Simulation summary

- monoclinic PdPt₃B₂ (space group Pm, #6): r2SCAN unscreened Drude plasma energy 5.60 eV, minimum unscreened ħω_p over polarizations 4.59 eV, lowest plasmon energy 21.92 eV, solar absorptance α_s (opaque) 47 %, visible transmittance T_vis at a film thickness of 10 nm 26 %, width of the hyperbolic frequency range 0.00 eV